First-principles data

When neutral arsenic on the boron site (site 2 of 4) in Ga2B4As3Sb3 (P3m1, #156) (36-atom cell) is calculated with r²SCANh (remark: doubtful), the net spin moment of the cell is 0.000 μB.
We ran r²SCAN+SOC on a neutral Nb interstitial in Nb8AsP7 (Amm2) (32-atom cell, from the pure elements) (remark: doubtful: it includes the strain energy of another functional's geometry) and found that its defect formation energy is 5.99 eV.